{"compound": "Ga₄In₄P₅As₃", "space_group": "Pmm2, #25", "method": "GAM", "formation energy [eV/atom]": -0.2}